Task: estimate the r²SCAN+rVV10 result for a free-standing (001) film of 8 cation layers cut from tetragonal (P42/nmc) HfO2 (indexed on a 3.6 × 3.6 × 5.2 Å cell, with 2 H2O taken up on each face per 25 Å² cell) (remark: not checked against measurements; it may have no barrier to the lower form; only metastable).
Answer: layer-averaged cation Bader charge (cation layer 1 from the surface, mean of top and bottom) 2.69 e, layer-averaged cation Bader charge (cation layer 2 from the surface, mean of top and bottom) 2.67 e, layer-averaged cation Bader charge (cation layer 3 from the surface, mean of top and bottom) 2.68 e and layer-averaged cation Bader charge (cation layer 4 from the surface, mean of top and bottom) 2.68 e

Q: What does r²SCAN+rVV10 give for a freestanding (110)-oriented cubic Fm-3m ZrO2 thin film with a thickness of 12 cation layers (clean surface, symmetry-constrained) (remark: not checked against measurements; keeps its phase only while its symmetry is held)?
A: The layer-averaged cation Bader charge (cation layer 1 from the surface, mean of top and bottom) is 2.61 e, the layer-averaged cation Bader charge (cation layer 2 from the surface, mean of top and bottom) is 2.69 e, the layer-averaged cation Bader charge (cation layer 3 from the surface, mean of top and bottom) is 2.71 e, the layer-averaged cation Bader charge (cation layer 4 from the surface, mean of top and bottom) is 2.71 e, the layer-averaged cation Bader charge (cation layer 5 from the surface, mean of top and bottom) is 2.71 e and the layer-averaged cation Bader charge (cation layer 6 from the surface, mean of top and bottom) is 2.72 e.

Q: What does r²SCAN+rVV10 give for an unsupported (111) nanosheet comprising 5 cationic layers of m-Hf0.5Zr0.5O2 (P21/c) (Hf and Zr alternating plane by plane, 1 surface O swapped for 2 F apiece on each side of a cell of area 49 Å²) (remark: not checked against measurements)?
A: The layer-averaged cation Bader charge (cation layer 1, numbered from the side with the higher vacuum level) is 2.67 e, the layer-averaged cation Bader charge (cation layer 2, numbered from the side with the higher vacuum level) is 2.66 e, the layer-averaged cation Bader charge (cation layer 3, numbered from the side with the higher vacuum level) is 2.66 e, the layer-averaged cation Bader charge (cation layer 4, numbered from the side with the higher vacuum level) is 2.66 e and the layer-averaged cation Bader charge (cation layer 5, numbered from the side with the higher vacuum level) is 2.67 e.